Simulation summary

## K3MoBr6 (Fm-3m)
PBE results
remark: doubtful
electron effective mass: 1.79 electron masses

## GaAs (gallium(III) arsenide), at 3 GPa
GLLB-SC results
electron effective mass: 0.06 electron masses
observed: GaAs (zincblende, F-43m) at ambient pressure: electron mass 0.07 m_e

## SnGeBi4Se8 (C2/m)
GLLB-SC results
electron effective mass: 0.17 electron masses

## GeS (germanium monosulfide), isolated sheet, +1.6% uniaxial strain in its plane, at right angles to a shortest lattice vector
WC results
electron effective mass: 0.19 electron masses

## Al₄AsSb₃ (Cm, No. 8), at 0.5 GPa
PBEsol results
remark: doubtful
electron effective mass: 0.12 electron masses

## CsTlCl₃ (cesium thallium trichloride) (Fm3̄m, No. 225), +2% uniaxial strain along [110], other dimensions held
LDA results
remark: doubtful
electron effective mass: 0.30 electron masses

## Hf₂ZrGeO₈ (Cm, No. 8), on the lattice of Hf2TiGeO8
r²SCAN results
electron effective mass: 0.91 electron masses

## monoclinic ZrO2 (P21/c), +1.6% biaxial strain in the (010) plane
rev-vdW-DF2 results
remark: doubtful
electron effective mass: 2.98 electron masses

## Li2TaNbO6 (Fm-3m)
revTPSS results
electron effective mass: 0.40 electron masses

## ZrSiC₂ (P6₃mc, No. 186)
PBE results
electron effective mass: 0.47 electron masses

## CdZn₂SeTe₂ (Cm, No. 8), +1.2% biaxial strain in the (010) plane
r²SCAN results
electron effective mass: 0.10 electron masses

## hexagonal delafossite ScCuO₂, at 3 GPa
LAK results
electron effective mass: 1.05 electron masses

## Ge₂SiN₄ (Cc, No. 9), +2.4% shear strain between [100] and [010]
PBE results
electron effective mass: 0.29 electron masses

## SrPbTi₂O₆ (Pmm2, No. 25)
WC results
remark: doubtful
electron effective mass: 0.67 electron masses

## In2Ga2P3As (Pmm2), +2% uniaxial strain along [100]
GLLB-SC results
electron effective mass: 0.09 electron masses

## GeSe₂ (germanium diselenide) (Ibam, No. 72)
r2SCAN+rVV10 results
electron effective mass: 0.47 electron masses

## TiO₂ (titania) (P4₂/nmc, No. 137)
PBEsol results
electron effective mass: 0.76 electron masses
observed: TiO2 (anatase, I41/amd): electron mass 1 m_e (smallest effective mass, slightly oxygen-deficient)

## rhombohedral GST124
LDA results
remark: doubtful: the gap is so narrow that the bands may be inverted
electron effective mass: 0.11 electron masses

## Hf₃SnS₈ (P3̄m1, No. 164), +2% biaxial strain in the (0001) plane
PBE+D3(BJ) results
electron effective mass: 0.59 electron masses

## YInF₆ (P4/mmm, No. 123), -1.5% biaxial strain in the (110) plane
r2SCAN+SOC results
electron effective mass: 0.59 electron masses

## Ag₂Ta₄O₁₁ (R3̄c, No. 167)
r²SCAN results
electron effective mass: 0.51 electron masses

## ScInN₂ (C2, No. 5)
r2SCAN+D3(BJ) results
electron effective mass: 0.23 electron masses

## Mo₂S₃Se (P3m1, No. 156), +2.4% shear strain between [11-20] and [0001]
LDA results
remark: doubtful
electron effective mass: 0.52 electron masses

## β-germanium(IV) nitride
LAK results
electron effective mass: 0.26 electron masses